DFT results

* double perovskite Ba2LuNbO6: DFT-r2SCAN (remark: has imaginary modes) lowest phonon frequency ω_min (imaginary shown as negative) -27 cm-1, highest lattice vibrational frequency 805 cm-1
* strontium lanthanum iridium oxide (SrLa2IrO6) (P21/c): DFT-r2SCAN (remark: has imaginary modes) lowest phonon frequency ω_min (imaginary shown as negative) -54 cm-1, highest lattice vibrational frequency 641 cm-1
* KHC4O4F2 (Pbcm): r²SCAN+rVV10 (remark: has imaginary modes) lowest phonon frequency ω_min (imaginary shown as negative) -200 cm-1, highest lattice vibrational frequency 1758 cm-1
* silver bismuth tin telluride (AgBiSnTe3) (P21/m): r²SCAN+rVV10 (remark: has imaginary modes) lowest phonon frequency ω_min (imaginary shown as negative) -36 cm-1, highest lattice vibrational frequency 142 cm-1
* orthorhombic CaTiO3 (Pnma): DFT-r2SCAN (remark: has imaginary modes) lowest phonon frequency ω_min (imaginary shown as negative) -33 cm-1, highest lattice vibrational frequency 813 cm-1
* AgSnSbS4 (Imma): DFT-r2SCAN (remark: has imaginary modes) lowest phonon frequency ω_min (imaginary shown as negative) -66 cm-1
* strontium manganese molybdenum oxide (Sr3Mn2MoO9) (P-3m1): r²SCAN+U (remark: has imaginary modes) lowest phonon frequency ω_min (imaginary shown as negative) -98 cm-1
* La3GeS6 (Cmc21): r²SCAN+rVV10 (remark: has imaginary modes) lowest phonon frequency ω_min (imaginary shown as negative) -81 cm-1
* LaSc(AsO4)2 (P-3m1): DFT-r2SCAN (remark: has imaginary modes) lowest phonon frequency ω_min (imaginary shown as negative) -102 cm-1, highest lattice vibrational frequency 988 cm-1, frequency of the uppermost LO branch as q → 0 958 cm-1
* Tm-Rh-In compound TmRhIn (P-62m): DFT-r2SCAN (remark: has imaginary modes) lowest phonon frequency ω_min (imaginary shown as negative) -40 cm-1, highest lattice vibrational frequency 204 cm-1
* gallium tantalum fluoride (GaTaF6) (Fm-3m): DFT-r2SCAN (remark: has imaginary modes) lowest phonon frequency ω_min (imaginary shown as negative) -34 cm-1, highest lattice vibrational frequency 687 cm-1
* silver rhodium fluoride (Ag2RhF5) (Cmcm): DFT-r2SCAN (remark: has imaginary modes) lowest phonon frequency ω_min (imaginary shown as negative) -63 cm-1, highest lattice vibrational frequency 583 cm-1
* CuMn3O8 (R-3m): r²SCAN+U+rVV10 (remark: has imaginary modes) lowest phonon frequency ω_min (imaginary shown as negative) -220 cm-1
* CsHS2O6F2 (C2/c): DFT-r2SCAN (remark: has imaginary modes) lowest phonon frequency ω_min (imaginary shown as negative) -299 cm-1, highest lattice vibrational frequency 1511 cm-1, frequency of the uppermost LO branch as q → 0 1511 cm-1
* CaV2O2F8 (C2/m): r²SCAN+rVV10 (remark: has imaginary modes) lowest phonon frequency ω_min (imaginary shown as negative) -48 cm-1, highest lattice vibrational frequency 1146 cm-1, frequency of the uppermost LO branch as q → 0 1146 cm-1
* lanthanum bismuth nitride (La2BiN) (P4/nmm): r²SCAN+rVV10 (remark: has imaginary modes) lowest phonon frequency ω_min (imaginary shown as negative) -37 cm-1